DFT results

## Rb₂LiRhBr₆ in No. 164
PBEsol results
CBM effective mass: 0.99 m_0

## Cs₃KTe₂ in No. 115
PBEsol results
CBM effective mass: 0.32 m_0